Computed values

| crystal | symmetry | system | theory | remark | result |
|---|---|---|---|---|---|
| 3R-MoSe2 | R3m | -2% biaxial strain in the (0001) plane | GFN1-xTB (tight binding) | doubtful: it relaxed to a cell whose proportions differ from the given one's by over 8% | average volume per atom 19.5 Å³/atom |
| CuBiF4 | R-3m | - | TPSS | - | theoretical band gap 0.80 eV |